Computed values

With r2SCAN+rVV10//rev-vdW-DF2, we obtain for cyclo[C(CH$_3$)(SiCl$_3$)CHCHCHCH] on the Sc/Si-terminated ScSi(010) surface (c < a < b setting) (remark: the same calculation in rev-vdW-DF2 missed its lab check on binding energies; some starts fell apart, so it may be short-lived) a harmonic free energy of adsorption at 10 Pa (200 °C) of -0.13 eV, a harmonic free energy of adsorption at 10 Pa (300 °C) of 0.17 eV and a harmonic free energy of adsorption at 10 Pa (400 °C) of 0.46 eV.

Calculations on Al(CH3CH(CH2)CH3)2(dmap) adsorbed on Al/Cu-terminated θ-CuAl2(101) (dmap: 1-dimethylamino-2-propoxide) with rev-vdW-DF2 (remark: this method missed its lab check on binding energies) yield a harmonic free energy of adsorption at 10 Pa (200 °C) of -0.17 eV, a harmonic free energy of adsorption at 10 Pa (300 °C) of 0.13 eV and a harmonic free energy of adsorption at 10 Pa (400 °C) of 0.43 eV.

Calculations on NiI$_2$ on the Ni/Si-terminated NiSi(010) surface (b < a < c setting) with r2SCAN+rVV10//rev-vdW-DF2 (remark: the same calculation in rev-vdW-DF2 missed its lab check on binding energies) yield a harmonic free energy of adsorption at 10 Pa (200 °C) of -2.95 eV, a harmonic free energy of adsorption at 10 Pa (300 °C) of -2.67 eV and a harmonic free energy of adsorption at 10 Pa (400 °C) of -2.40 eV.

Calculations on MoOBr adsorbed on Si-terminated Mo5Si3(110) with rev-vdW-DF2 (remark: this method missed its lab check on binding energies) yield a harmonic free energy of adsorption at 10 Pa (200 °C) of -3.64 eV, a harmonic free energy of adsorption at 10 Pa (300 °C) of -3.34 eV and a harmonic free energy of adsorption at 10 Pa (400 °C) of -3.04 eV.

Calculations on AlH3(N(CH3)3) adsorbed on Al/Cu-terminated η2-CuAl(001) (axes b < c < a) with rev-vdW-DF2 (remark: this method missed its lab check on binding energies) yield a harmonic free energy of adsorption at 10 Pa (200 °C) of -0.76 eV, a harmonic free energy of adsorption at 10 Pa (300 °C) of -0.48 eV and a harmonic free energy of adsorption at 10 Pa (400 °C) of -0.20 eV.

Calculations on SiI$_3$OCH$_3$ on ZrSi$_2$(021) (axes c < a < b), Si termination with r2SCAN+rVV10//rev-vdW-DF2 (remark: the same calculation in rev-vdW-DF2 missed its lab check on binding energies) yield a harmonic free energy of adsorption at 10 Pa (200 °C) of 0.60 eV, a harmonic free energy of adsorption at 10 Pa (300 °C) of 0.88 eV and a harmonic free energy of adsorption at 10 Pa (400 °C) of 1.16 eV.

With rev-vdW-DF2, we obtain for AlH3(N(CH3)3) adsorbed on Al-terminated NiAl(100) (remark: this method missed its lab check on binding energies) a harmonic free energy of adsorption at 10 Pa (200 °C) of -1.40 eV, a harmonic free energy of adsorption at 10 Pa (300 °C) of -1.12 eV and a harmonic free energy of adsorption at 10 Pa (400 °C) of -0.85 eV.

Calculations on CH$_3$CH(CH$_3$)NH$_2$ on the Co/Si-terminated (110) surface of CoSi$_2$ with optB88-vdW//rev-vdW-DF2 (remark: the same calculation in rev-vdW-DF2 missed its lab check on binding energies) yield a harmonic free energy of adsorption at 10 Pa (200 °C) of -0.03 eV, a harmonic free energy of adsorption at 10 Pa (300 °C) of 0.23 eV and a harmonic free energy of adsorption at 10 Pa (400 °C) of 0.48 eV.

Calculations on Al(N(CH$_3$)$_2$)2I* on D0₂₃-ZrAl$_3$(110) (Al-terminated) with optB88-vdW//rev-vdW-DF2 (remark: the same calculation in rev-vdW-DF2 missed its lab check on binding energies; some starts fell apart, so it may be short-lived) yield a harmonic free energy of adsorption at 10 Pa (200 °C) of -1.49 eV, a harmonic free energy of adsorption at 10 Pa (300 °C) of -1.16 eV and a harmonic free energy of adsorption at 10 Pa (400 °C) of -0.84 eV.

Calculations on CH$_3$CHO adsorbed on the Ir (100) facet with optB88-vdW//rev-vdW-DF2 (remark: the same calculation in rev-vdW-DF2 missed its lab check on binding energies; some starts fell apart, so it may be short-lived) yield a harmonic free energy of adsorption at 10 Pa (200 °C) of 0.17 eV, a harmonic free energy of adsorption at 10 Pa (300 °C) of 0.44 eV and a harmonic free energy of adsorption at 10 Pa (400 °C) of 0.70 eV.

Calculations on Rh(EtCp)(cod) adsorbed on Rh(100) (cod: 1,5-cyclooctadiene) with rev-vdW-DF2 (remark: this method missed its lab check on binding energies; an adsorbed state has a lower form, perhaps behind a barrier) yield a harmonic free energy of adsorption at 10 Pa (200 °C) of -0.66 eV, a harmonic free energy of adsorption at 10 Pa (300 °C) of -0.38 eV and a harmonic free energy of adsorption at 10 Pa (400 °C) of -0.10 eV.

Calculations on CHCCCH on the Al/Ru-terminated (110) surface of RuAl with optB88-vdW//rev-vdW-DF2 (remark: the same calculation in rev-vdW-DF2 missed its lab check on binding energies) yield a harmonic free energy of adsorption at 10 Pa (200 °C) of -2.47 eV, a harmonic free energy of adsorption at 10 Pa (300 °C) of -2.18 eV and a harmonic free energy of adsorption at 10 Pa (400 °C) of -1.89 eV.

Calculations on SiBr$_2$ on Si-terminated HfSi(210) (b < c < a setting) with rev-vdW-DF2 (remark: this method missed its lab check on binding energies; some starts fell apart, so it may be short-lived) yield a harmonic free energy of adsorption at 10 Pa (200 °C) of -1.59 eV, a harmonic free energy of adsorption at 10 Pa (300 °C) of -1.33 eV and a harmonic free energy of adsorption at 10 Pa (400 °C) of -1.07 eV.

Calculations on the SiH$_3$OCH(CH$_3$)$_2$ adsorbate on a Si/Ti-terminated (131) slab of C54-type TiSi$_2$ (bulk axes a < b < c) with r2SCAN+rVV10//rev-vdW-DF2 (remark: the same calculation in rev-vdW-DF2 missed its lab check on binding energies; some starts fell apart, so it may be short-lived) yield a harmonic free energy of adsorption at 10 Pa (200 °C) of -0.64 eV, a harmonic free energy of adsorption at 10 Pa (300 °C) of -0.36 eV and a harmonic free energy of adsorption at 10 Pa (400 °C) of -0.08 eV.

Calculations on AlI adsorbed on Al-terminated Ni2Al3(10-11) with RPBE//rev-vdW-DF2 (remark: the same calculation in rev-vdW-DF2 missed its lab check on binding energies) yield a harmonic free energy of adsorption at 10 Pa (200 °C) of -0.94 eV, a harmonic free energy of adsorption at 10 Pa (300 °C) of -0.70 eV and a harmonic free energy of adsorption at 10 Pa (400 °C) of -0.45 eV.

Calculations on AlH2(iPr-amd) adsorbed on Co(0001) (iPr-amd: N,N'-diisopropylacetamidinate) with optB88-vdW//rev-vdW-DF2 (remark: the same calculation in rev-vdW-DF2 missed its lab check on binding energies) yield a harmonic free energy of adsorption at 10 Pa (300 °C) of -0.32 eV and a harmonic free energy of adsorption at 10 Pa (400 °C) of -0.01 eV.

With RPBE//rev-vdW-DF2, we obtain for the (CH₃)₂NNH₂ adsorbate on Pt(111) (remark: the same calculation in rev-vdW-DF2 missed its lab check on binding energies) a harmonic free energy of adsorption at 10 Pa (200 °C) of 0.71 eV, a harmonic free energy of adsorption at 10 Pa (300 °C) of 0.98 eV and a harmonic free energy of adsorption at 10 Pa (400 °C) of 1.24 eV.

With r2SCAN+rVV10//rev-vdW-DF2, we obtain for NO adsorbed on Si/Ti-terminated Ti5Si3(0001) (remark: the same calculation in rev-vdW-DF2 missed its lab check on binding energies; run without spin, with rev-vdW-DF2's change with spin added; the program warned about an electronic state) a harmonic free energy of adsorption at 10 Pa (200 °C) of -3.57 eV, a harmonic free energy of adsorption at 10 Pa (300 °C) of -3.32 eV and a harmonic free energy of adsorption at 10 Pa (400 °C) of -3.06 eV.

Calculations on ZnCl$_2$ adsorbed on the W (110) facet with RPBE//rev-vdW-DF2 (remark: the same calculation in rev-vdW-DF2 missed its lab check on binding energies; some starts fell apart, so it may be short-lived) yield a harmonic free energy of adsorption at 10 Pa (200 °C) of -0.08 eV, a harmonic free energy of adsorption at 10 Pa (300 °C) of 0.14 eV and a harmonic free energy of adsorption at 10 Pa (400 °C) of 0.37 eV.

Calculations on MoO2(acac)2 adsorbed on Mo(111) (acac: acetylacetonate) with RPBE//rev-vdW-DF2 (remark: the same calculation in rev-vdW-DF2 missed its lab check on binding energies; some starts fell apart, so it may be short-lived) yield a harmonic free energy of adsorption at 10 Pa (400 °C) of -1.00 eV.